Simulation summary

tetragonal AuCuBi2O2Se2 (space group P-4m2) by r2SCAN meta-GGA => computed band gap 0.42 eV
orthorhombic Ga5N3O3 (space group Pmm2) by GW (G0W0@r2SCAN) => computed band gap 3.49 eV
cubic BaAlBr6 (space group Fm-3m), at 1.5 GPa by rSCAN => computed band gap 0.00 eV
monoclinic ordered Al0.5Ga0.5NbO4 (space group Cm), +1% uniaxial strain along [001] by HSE12s => computed band gap 5.25 eV
tetragonal zinc tantalate (ZnTa2O6) (space group P42/mnm), +0.5% biaxial strain in the (100) plane by HSE06 hybrid DFT => computed band gap 4.39 eV [experiment: unstrained ZnTa2O6 (Pbcn): band gap = 4.36 eV]
rhombohedral WTi3S4Se4 (space group R3m) by HSE06 hybrid DFT => computed band gap 0.00 eV
Pb3Cd2Te5 (space group R-3m) by HSE06 hybrid DFT => computed band gap 0.43 eV
C2H10N2OSe3W (space group P21/c) by HSE06+D3 => computed band gap 2.87 eV